* Zr4YO9 (P1), neutral vacant oxygen site (Va_O) (site 2 of 9), 28-atom cell, μi = μi(pure element): MACE-MPA-0 (machine-learned potential) formation energy 6.46 eV
* RhTi5Sb2 (I4/mcm), (101) surface plane, 6.9 Å thick film: PET-MAD-S 1.6 (machine-learned potential) surface energy σ 1.72 J/m2